MACE-MPA-0+D3(BJ) (machine-learned potential) run on monoclinic zirconium oxide in P21/c, (010) surface plane, thickness t = 10.4 Å finished: specific surface energy = 2.56 J/m²; vs experiment: ZrO2 (monoclinic, P21/c): mean surface energy 1.9 J/m² (surface enthalpy, derived from experimental data)